Computed values

CePt [Cmcm], (110) surface, 7.2 Å film by PBEsol => theoretical band-gap energy 0.00 eV [experiment: bulk CePt (CrB type, Cmcm): band gap = 0 eV (a metal, no gap)]
Mo$_2$Ta$_6$Hf [C2/m, no. 12], (001) facet, 9.4 Å thick film by PBEsol => γ$_{surf}$ 2.84 J m-2
Ni$_2$PtCo$_4$ [Cm, no. 8] by PBEsol => net spin moment 1.18 μB/atom
Al$_2$EuGe$_2$ [P$\bar{3}$m1, no. 164], neutral germanium on the aluminum site, supercell size: 30 atoms by PBEsol => average outward breathing displacement of the defect's nearest neighbours 0.003 Å, displacement d$_{max}$ of the most displaced host atom 0.109 Å
Sn$_2$CaTe$_3$, slab cut parallel to the (001) plane, ~13 Å thick ({110} of the parent cubic lattice) by HSE06 => theoretical band-gap energy 0.49 eV
NbFr$_2$Br$_6$ [Fm$\bar{3}$m, no. 225], (110) facet, 3.8 Å thick film by HISS => density of states within about 0.2 eV of the Fermi energy 0.607 states/eV per atom
Ti2Co3Ni [R-3m], Mo substituting for Ti, 1 in 8 by SevenNet-l3i5 (machine-learned potential) => substitution energy E$_{sub}$ 0.78 eV
TaRhP [P31m], neutral P vacancy (3-fold site), 27-atom cell, from the pure elements by TM (remark: doubtful: it includes the strain energy of another functional's geometry) => defect formation enthalpy ΔH$_f$ 4.09 eV
Mo$_8$W$_3$Ta [Immm, no. 71], (001) facet, 4.7 Å thick film by WC => work function φ 3.58 eV
Sc6BiSe3 [P21/m], (100) surface, 10.0 Å film by optB88-vdW (remark: doubtful: it includes the strain energy of another functional's geometry) => γ$_{surf}$ 0.94 J m-2
Bi$_2$MnMgS$_4$Br$_2$ [C2/m, no. 12] by HSE06 (remark: not the ground state) => theoretical band-gap energy 2.38 eV
BiScMg$_2$O$_6$ [R3, no. 146], substitutional hafnium on the scandium site, 1/7 substitution by SCAN+rVV10 (remark: doubtful: it includes the strain energy of another functional's geometry) => substitution energy E$_{sub}$ -0.53 eV
Al$_6$NiRh$_5$ [Immm, no. 71] by HSE06 => theoretical band-gap energy 0.00 eV
InCd$_2$NaS$_4$ [I$\bar{4}$2m, no. 121] by PBEsol => V/N 25.5 A^3/atom
Cu$_4$Co$_3$ [Imm2, no. 44], (010) facet, 8.9 Å thick film by r²SCAN => density of states within about 0.2 eV of the Fermi energy 0.651 states/eV per atom, spin polarisation in the vicinity of the Fermi level -56.76 %, highest spin magnetic moment among all atomic sites 2.020 Bohr magnetons
AlCd$_2$CuS$_4$ [I$\bar{4}$, no. 82] by HSE06 => theoretical band-gap energy 2.27 eV
Zn$_7$CuSr$_2$ [C222, no. 21], substitutional nickel on the zinc site (site 4 of 5), 1/21 substitution by SevenNet-0 (machine-learned potential) => substitution energy E$_{sub}$ 0.08 eV
elpasolite AlNaRb$_2$F$_6$, substitutional vanadium on the aluminum site, 1/4 substitution by PBEsol (remark: doubtful: the run may have ended in a false, metastable or unconverged electronic or spin state) => substitution energy E$_{sub}$ 3.11 eV
Hf4VGa3 [I4/mcm] by PBEsol => lowest zone-center optical phonon frequency (negative if imaginary) 43.76 1/cm
MgIr8 [I4/mmm], (110) surface, 11.5 Å film by HSEsol (remark: doubtful: it includes the strain energy of another functional's geometry) => γ$_{surf}$ 3.40 J m-2
InBi$_2$Sb$_3$Te$_9$ [P3m1, no. 156], substitutional tin on the bismuth site (site 1 of 2), 1/6 substitution by r2SCAN+D3(BJ) => substitution energy E$_{sub}$ 0.27 eV
ZrAuGe2 [C2/m], neutral Au interstitial, 32-atom cell, from the pure elements by r²SCAN => defect formation enthalpy ΔH$_f$ 1.51 eV
Nd$_2$LiO$_3$H [Immm, no. 71], (010) facet, 3.6 Å thick film by HSE06 => electron affinity 1.06 eV
Ti$_5$Zr$_2$HfN$_8$ [R3m, no. 160] by PET-OMat-S (machine-learned potential) => E$_f$ -1.76 eV atom⁻¹
ReGe$_5$N$_6$O$_3$ [P1, no. 1], intermediate pair configuration by r2SCAN+rVV10 => total spin moment m$_s$ of the cell 2 Bohr magnetons, highest spin magnetic moment among all atomic sites 0.446 Bohr magnetons
Ag$_2$La$_2$O$_5$ [C2/m, no. 12], (100) facet, 6.1 Å thick film by r²SCAN (remark: doubtful) => work function φ 4.81 eV
NiZrGe [P4/nmm, no. 129] by r2SCAN+rVV10 => V/N 15.6 A^3/atom
TiZrHf$_2$Se$_8$ [C2/m, no. 12], atomically thin sheet, 1-layer slab by r2SCAN+D3(BJ) => theoretical band-gap energy 0.46 eV
Sc$_3$S$_4$ [P$\bar{1}$, no. 2] by rev-vdW-DF2 => density of states within about 0.4 eV of the Fermi energy 0.319 states/eV per atom
Rh$_2$KP$_2$ [I4/mmm, no. 139], (101) facet, 3.7 Å thick film by r²SCAN => γ$_{surf}$ 1.07 J m-2
Mo$_2$WS$_5$Te, neutral sulfur vacancy (site 2 of 5) in a sheet, supercell size: 27 atoms by HSE06 (remark: doubtful) => electron affinity 3.84 eV
Ga$_4$Ba$_3$Si$_2$ [C2/m, no. 12], (110) facet, 12.1 Å thick film by r²SCAN => density of states within about 0.2 eV of the Fermi energy 0.478 states/eV per atom